Calculations on an H atom (neighbours Ga at 1.58 Å (which has 3 O); nearest O at 2.44 and 2.61 Å) at an O vacancy holding one H (charge 0; as H on metal; the missing O was bonded to 1 In, 2 Ga and 1 Zn; nearest metals Ga at 1.8 Å, In at 2.5 Å, Ga at 2.6 Å, Zn at 2.6 Å and Zn at 3.3 Å) in low-density amorphous InGaZnO4 (5.53 g/cm³) with HSE06 on r²SCAN geometries (remark: a learned potential made the glass; it may ionize in a larger cell; this form is never the stable one in HSE06) yield a s-orbital spin population in the atom's PAW sphere of 0.003 electrons.